According to DFT-r2SCAN, CuRh3Ti2 (P-3m1) has a nearest neighbours (Ti–Rh) of 2.47 Å and a nearest neighbours (Rh–Cu) of 2.61 Å.

At the DFT-r2SCAN level, ZnLiNaP2O7 (C2221) shows a mean Bader basin volume (Na) of 9.5 Å³, a mean Bader basin volume (Li) of 3.0 Å³, a mean Bader basin volume (Zn) of 10.5 Å³, a mean Bader basin volume (P) of 2.9 Å³ and a mean Bader basin volume (O) of 16.8 Å³.

According to r2SCAN+U, PdFeKF6 (P312) has a net magnetic moment of 0.3 μB/atom.

According to DFT-r2SCAN, Ta3Se4 (P63/m) has a colour CIELAB (L*) of 70, a colour CIELAB (a*) of 0.00, a colour CIELAB (b*) of -1 and a colour CIELAB (C*) of 1.